Simulation summary

When VMgO3 (Cmcm, no. 63) (double counting: following, kelvin: 600) is calculated with r²SCAN+DMFT at 600 K, paramagnetic, the energy gap from paramagnetic DMFT is 1.8 eV, the largest screened local moment along one axis from paramagnetic DMFT is 1.01 Bohr magnetons and the largest single-axis instantaneous local moment from dynamical mean-field theory is 1.57 Bohr magnetons.